DFT results

formula; symmetry; functional; Sommerfeld coefficient γ in r2SCAN [mJ/(mol K²)]
BaCu2As2; I4/mmm, tetragonal; r²SCAN with the coupling to phonons; 12.89
Nb2AuC; P63/mmc; r²SCAN with the coupling to phonons; 6.89